Formula, Space group, System, Theory, Formation energy per atom [eV/atom], experiment
SrZnO2, Pnma, -, PBE0, -2.17, -
orthorhombic YW15C16, Fmm2, -, r2SCAN meta-GGA, -0.06, -
orthorhombic sodium triniobate, Pmmn, -, r2SCAN meta-GGA, -2.82, -
Ge64N, Cm, no spin, r2SCAN meta-GGA, 0.04, -
tetragonal CaNi4Ga2, P4_2/mnm, -, r2SCAN meta-GGA, -0.34, -
monoclinic Ba6Sm2CoAl3O15, Cc, -, r2SCAN meta-GGA, -3.08, -
monoclinic Ag8Hg3PdGe4Te8S8, C2, -, r2SCAN+rVV10, -0.15, -
beta-tin monosulfide, -, -, HSE06+D3, -0.52, SnS (Pnma): formation enthalpy = -100 kJ/mol (298 K)
tetragonal LaTh4N5, I4/m, -, r2SCAN+rVV10, -1.78, -
ThCr2Si2-type SrPd2Sb2, I4/mmm, -, r2SCAN+rVV10, -0.81, -
orthorhombic CuTaO3, Cmcm, -, HSE06 hybrid DFT, -2.09, -
rhombohedral Pd23ZnSb12Te12, R3, -, r2SCAN meta-GGA, -0.39, -
tetragonal NaZnAs, P4/nmm, -, r2SCAN meta-GGA, -0.55, -
hexagonal Ti10Sn3Sb3, P-62m, -, r2SCAN meta-GGA, -0.47, -
orthorhombic ordered Fe3Sn0.9375Ge0.0625, Fmm2, -, r2SCAN meta-GGA, 0.06, -
monoclinic Li4Cr3Ti3V2O16, Cm, -, r2SCAN meta-GGA, -2.74, -
tetragonal Sr2CuInO3S, P4/nmm, -, GGA-PBEsol, -1.88, -
trigonal antimony telluride, P-3m1, -, r2SCAN+rVV10, -0.13, "Sb2Te3 (rhombohedral, R-3m): formation enthalpy = -56.5 kJ/mol (298 K)"
monoclinic CuMgF5, C2/c, -, r2SCAN meta-GGA, -2.54, -
Magnéli phase V9O17, -, -, r2SCAN+U, -2.48, -
trigonal InSiO3, P-31m, -, r2SCAN meta-GGA, -2.37, -
orthorhombic La3GaSe6, Cmc2_1, -, r2SCAN meta-GGA, -1.94, -
cubic Gd7ScV8F48, Fm-3m, -, r2SCAN+U, -3.73, -
trigonal Sc2CH2, P-3m1, -, r2SCAN meta-GGA, -0.74, -
cubic BaScO3, Pm-3m, -, HSE06 hybrid DFT, -2.77, -
rhombohedral Mg8RuIr7F48, R-3, -, r2SCAN meta-GGA, -2.51, -
orthorhombic Cd16Zn16Se31S, Imm2, -, HSEsol, -0.78, -
rhombohedral ordered Mg0.125Zn0.875NiO2, R-3m, -, r2SCAN+U, -1.50, -
YAsP4, P21/m, -, r2SCAN+rVV10, -0.64, -
triclinic LiMn2O3, P1, -, r2SCAN+U, -2.08, -
tetragonal CuZn2InSe4, I-4, -, r2SCAN meta-GGA, -0.70, -
trigonal holmium oxysulfide, P-3m1, -, r2SCAN meta-GGA, -3.58, -